Calculated properties

According to r2SCAN+rVV10, the band of the bend of OH bonded to Mo (the higher in wavenumber of 2 such; one mode per cell) at the reacting site after the step O-MoCl3(OH)* + H2O → O-MoCl2(OH)2* + HCl (earlier: MoCl5 binds at O-H and loses Cl as HCl, then H2O replaces the grafted group's Cl with OH, releasing HCl) on α-cristobalite SiO2(101) with 4.9 single silanols per nm² (1.6 nm² cell) (remark: not checked against measurements; the product may have lower forms) has a surface-normal component of the infrared intensity per cell of 0.0 km/mol.